CdMgTe2 [P3m1], (11-20) surface, 9.3 Å film by HSE06@PBE => ionization potential 6.11 eV
GeSSnTe [R3m], (11-20) slab, 8.3 Å film by DFT-PBE => ionization potential 4.65 eV